DFT results

With r2SCAN on r2SCAN+rVV10 geometries, we obtain for a slab model of the tetragonal ZrO$_2$ (001) surface (P42/nmc, free-standing, 2 cation layers) (Miller indices referred to a 3.6 × 3.6 × 5.2 Å cell, 2 H$_2$O adsorbed per 26 Å² surface cell on each side) (remark: not checked against measurements) a bulk energy of the parent phase with respect to monoclinic P21/c bulk of 79.8 meV per cation.
With r2SCAN+rVV10, we obtain for a slab model of the tetragonal HfO$_2$ (110) surface (P42/nmc, free-standing, 6 cation layers) (Miller indices referred to a 3.6 × 3.6 × 5.2 Å cell, 2 H$_2$O adsorbed per 26 Å² surface cell on each side) (remark: not checked against measurements) a bulk energy of the parent phase with respect to monoclinic P21/c bulk of 127.8 meV per cation.
With one-shot HSE06 on r2SCAN+rVV10 orbitals and geometries, we obtain for a vacuum-separated Hf$_{0.5}$Zr$_{0.5}$O$_2$ (101) slab containing 8 cation planes and constructed from the non-centrosymmetric orthorhombic structure (space group Pca2_1) (polarization along c, alternating Hf and Zr planes, 2 O per 37 Å² cell on each surface replaced by 2 F each) (remark: not checked against measurements) a bulk energy of the parent phase with respect to monoclinic P21/c bulk of 66.1 meV per cation.